Simulation summary

## 3C-SiC, Mn substituting for Si, 3C polytype, charge state -1, S = 2, approximately Cs symmetry
r2SCAN on HSE06 geometries results
total spin-up minus spin-down population of the C atoms: 0.08 electrons
total spin-up minus spin-down population of the Mn atoms: 3.53 electrons
total spin-up minus spin-down population of the Si atoms: 0.39 electrons